Simulation summary

compound; symmetry; system; theory; remark; result
Fe2Al3Si; Fd-3m; As substituting for Al, 1 in 12; HISS; -; density of states within about 0.4 eV of the Fermi energy 0.198 states/eV per atom
Hf2Co2Zn(100) slab; Immm; 8.0 Å thick film; hybrid DFT (HSE06); -; density of states within about 0.2 eV of the Fermi energy 0.504 states/eV per atom
SrVCoP2; I-4m2; -; DFT (r2SCAN); -; "cell length a 3.835 Å; c 12.14 Å"
La2CuZn4Ga3; C222; In substitutional on Zn (site 3 of 3), 1-in-12 replacement; AM05; doubtful: it includes the strain energy of another functional's geometry; substitution energy E_sub -0.11 eV
ScTiP; P4/nmm; (100) surface, 13.0 Å film; v2-sregTM; -; density of states within about 0.2 eV of the Fermi energy 1.056 states/eV per atom
MgSc3Fe2(110) slab; P4/mmm; 11.0 Å thick film; DFT (r2SCAN); -; vacuum work function 3.59 eV
Hf4PdCu; P4/mmm; (110) surface, 6.7 Å film; r2SCAN+D3(BJ)-ATM; -; γ_surf 2.21 J m⁻²
Sn2ZnO3; Pmmn; -; MACE-MPA-0+D3(BJ) (machine-learned potential); -; mean atomic volume 17.9 A^3/atom